ordered Mg0.75Zn0.25Te [P1, no. 1] by r²SCAN+rVV10 -> formation energy -0.89 eV per atom
Ti4Nb3Mo2 [P-1] by DFT-r2SCAN -> formation energy -0.03 eV per atom